When K2CoAs2 (space group Cmcm) is calculated with r2SCAN+rVV10 (remark: the magnetic order is undecided), the E(lowest non-FM order) − E(FM) is -0.3 meV per magnetic atom.
When Na5InS4 (space group P21/m) is calculated with r2SCAN+rVV10, the density ρ is 2.62 g cm⁻³, the energy relative to competing phases is -15 meV/atom and the E_coh per atom is 3.29 eV/atom.
When Mn2AgAsSe (space group Cm) is calculated with r2SCAN+rVV10, the site magnetic moment (max.) is 4.15 μ_B, the magnetization is 0.00 T and the E(lowest non-FM order) − E(FM) is -275 meV per magnetic atom.
When ThNF (space group R-3m) is calculated with r2SCAN+rVV10, the density ρ is 9.44 g cm⁻³, the energy relative to competing phases is -117 meV/atom and the E_coh per atom is 7.19 eV/atom.
We ran r2SCAN meta-GGA on CBTSe (BaCu2SnSe4) (space group Ama2) and found that its electronic part of the relative permittivity at the r²SCAN level is 8.56.
When KBaCu2S4 (space group Amm2) is calculated with r2SCAN meta-GGA, the S-p fraction of N(EF) is 69 %.
When Ni2MnSi (space group I4/mmm) is calculated with r2SCAN meta-GGA, the atomic volume is 11.4 Å³ per atom.
We ran r2SCAN meta-GGA on FrCuF3 (space group C2221) and found that its site magnetic moment (max.) is 0.73 μ_B, its magnetization is 0.00 T and its E(lowest non-FM order) − E(FM) is -30 meV per magnetic atom.
When La2Hf5O13 (space group P1) is calculated with r2SCAN meta-GGA, the density ρ is 9.15 g cm⁻³, the energy relative to competing phases is 71 meV/atom and the E_coh per atom is 7.59 eV/atom.
We ran r2SCAN meta-GGA on BeAl2GeO6 (space group Pmn21) and found that its density ρ is 4.46 g cm⁻³ and its E_coh per atom is 5.96 eV/atom.
When strontium hydroxide (Sr(OH)2) (space group Cmc21) is calculated with r2SCAN+rVV10, the magnetic moment per atom is 0.00 μ_B/atom.
We ran r2SCAN+rVV10 on NbI2Cl2 (space group Immm) and found that its atomic volume is 30.1 Å³ per atom.
We ran DFT (PBE) on DySCl (space group R-3m) (remark: 4f moments left out) and found that its magnetic moment per atom is 0.00 μ_B/atom.
When FeInGe2O7 (space group C2) is calculated with r2SCAN+U, the density ρ is 5.29 g cm⁻³ and the energy relative to competing phases is 27 meV/atom.
We ran DFT (PBE) on L12 NbRu3 (space group Pm-3m) and found that its incompressibility is 269 GPa.
We ran r2SCAN+U+rVV10 fit to orders, Monte Carlo on Mg3NiO4 (space group Pm-3m) (transition: Néel) and found that its T_N from exchange constants fitted to spin-configuration energies is 354 K.